The reaction AlCl3* + TMEDA(g) → AlCl3(TMEDA)* (TMEDA = tetramethylethylenediamine) at a top Al atom (originally bonded to 3 O) on bare (0001) surface of α-Al2O3 (1.37 nm² cell) was studied in rev-vdW-DF2//r2SCAN+rVV10 (remark: not checked against measurements; a state may be metastable), where its reaction energy of the ligand's uptake equals 1.44 eV.